Computed values

* K2PtIBr3 in Amm2: TPSS (remark: doubtful: it includes the strain energy of another functional's geometry) alloy formation enthalpy from the P4/mmm parent compounds K2PtBr4 and K2PtI4 1.855 meV atom⁻¹